1. SrGaAlSe4 (P4/nbm): TASK me* 0.33 m_0
2. Pd7InSb2As2 (C2/m), (100) surface, 8.1 Å film: r2SCAN+D3(BJ)-ATM DOS near EF (about ±0.2 eV) 0.365 states/eV per atom
3. Zr5BSn3 (P6_3/mcm), Bi atom occupying a Sn lattice site, 1 out of 12: OFR2 DOS near EF (about ±0.4 eV) 0.596 states/eV per atom
4. Y2Zn3Ge (Fmmm), neutral Ne in an interstitial position, 36-atom supercell: PBEsol DOS near EF (about ±0.4 eV) 0.469 states/eV per atom
5. Zr4AlIn (Amm2): N12 DOS near EF (about ±0.4 eV) 0.971 states/eV per atom, alloy formation enthalpy from the P63/mmc parent compounds Zr2In and Zr2Al 8.354 meV atom⁻¹
6. CaMg2La (Fm-3m): MS0 DOS near EF (about ±0.4 eV) 0.822 states/eV per atom
7. RbK2Cl3 (Immm), (010) surface, 12.7 Å film: TPSS electron affinity 0.9 eV
8. MgLa2SnO6 (R-3), (11-20) face, d_slab = 8.5 Å: optB88-vdW electron affinity 3.2 eV
9. Mg2VO4 (Fd-3m), Mn atom occupying a Mg lattice site, 1 out of 8: HSE06 DOS near EF (about ±0.4 eV) 0.000 states/eV per atom, total magnetization of the cell 9 μ_B, highest spin moment of any atom 4.356 μ_B
10. ScTlGeCl6 (P312), (11-20) face, d_slab = 6.7 Å: r2SCAN calculated min. direct gap 3.813 eV
11. NbWGe2Si2 (C2/m), (100) surface, 16.3 Å film: optB88-vdW vacuum work function 4.4 eV
12. LiFePb2O6 (C2/c), (001) face, d_slab = 8.5 Å: PBEsol+DMFT (remark: not the ground state) calculated band gap 0.0 eV